Calculated properties

formula & system & functional & remark & oxygen-17 quadrupolar coupling C_Q [MHz] \\
\hline
InGaZnO$_4$ (amorphous, low density, 5.24 g/cm³) & O atom (bonded to 2 In and 1 Ga at 1.85 to 2.10 Å), defect-free, quenched sample 8 & LAK on r2SCAN geometries & such values missed their lab check; a learned potential made the glass & 4.58 \\